Simulation summary

Q: What does r2SCAN+rVV10 give for ZrF₄·3H₂O in P-1?
A: The electric field gradient (EFG) V_zz at zirconium nuclei is -10.8 ×10²¹ V/m², the (V_xx − V_yy)/V_zz at the Zr site is 0.22, the Zr quadrupolar coupling constant C_Q (absolute value) is 45.9 MHz and the highest zero-field quadrupole resonance frequency of the Zr nuclei is 13.6 MHz.

Task: estimate the r2SCAN+rVV10 result for NaAgBiBr₅ in C2/c.
Answer: electric field gradient (EFG) V_zz at bismuth nuclei -10.7 ×10²¹ V/m², (V_xx − V_yy)/V_zz at the Bi site 0.96, Bi quadrupolar coupling constant C_Q (absolute value) 109 MHz and highest zero-field quadrupole resonance frequency of the Bi nuclei 16.8 MHz

Q: What does r2SCAN give for ordered PtIn₀.₅Al₀.₅ in Pmmm?
A: The electric field gradient (EFG) V_zz at indium nuclei is 4.87 ×10²¹ V/m², the (V_xx − V_yy)/V_zz at the In site is 0.48, the In quadrupolar coupling constant C_Q (absolute value) is 90.8 MHz, the highest zero-field quadrupole resonance frequency of the In nuclei is 14.9 MHz, the electric field gradient (EFG) V_zz at aluminum nuclei is -0.71 ×10²¹ V/m² and the (V_xx − V_yy)/V_zz at the Al site is 0.39.

Q: What does r2SCAN+U give for dilithium manganese silicate in Pc?
A: The electric field gradient (EFG) V_zz at manganese nuclei is -2.24 ×10²¹ V/m², the (V_xx − V_yy)/V_zz at the Mn site is 0.07, the Mn quadrupolar coupling constant C_Q (absolute value) is 17.8 MHz, the highest zero-field quadrupole resonance frequency of the Mn nuclei is 5.35 MHz, the electric field gradient (EFG) V_zz at silicon nuclei is -0.37 ×10²¹ V/m² and the (V_xx − V_yy)/V_zz at the Si site is 0.70.

Task: estimate the r2SCAN result for Rb₃TeO₃F₃ in R3.
Answer: electric field gradient (EFG) V_zz at fluorine nuclei 13.4 ×10²¹ V/m² and (V_xx − V_yy)/V_zz at the F site 0.02

Task: estimate the r2SCAN+rVV10 result for Ba₂SiP₄-oP56.
Answer: electric field gradient (EFG) V_zz at silicon nuclei 1.09 ×10²¹ V/m² and (V_xx − V_yy)/V_zz at the Si site 0.78

Q: What does r2SCAN give for LiCuZrSeS₂ in Cmcm?
A: The electric field gradient (EFG) V_zz at lithium nuclei is -0.035 ×10²¹ V/m², the (V_xx − V_yy)/V_zz at the Li site is 0.10, the Li quadrupolar coupling constant C_Q (absolute value) is 0.034 MHz, the highest zero-field quadrupole resonance frequency of the Li nuclei is 0.017 MHz, the electric field gradient (EFG) V_zz at copper nuclei is 1.06 ×10²¹ V/m² and the (V_xx − V_yy)/V_zz at the Cu site is 0.46.

Q: What does r2SCAN+U give for KTlCu₂F₆ in I422?
A: The electric field gradient (EFG) V_zz at copper nuclei is -21.1 ×10²¹ V/m², the (V_xx − V_yy)/V_zz at the Cu site is 0.46, the Cu quadrupolar coupling constant C_Q (absolute value) is 112 MHz and the highest zero-field quadrupole resonance frequency of the Cu nuclei is 58.0 MHz.